According to r²SCAN, intermetallic MgPtSn [Pnma] has a perceptual lightness L* of 77, a CIELAB a* (+ red, − green) of 3, a color parameter b* of 0.00 and a CIE 1976 a,b chroma of 3.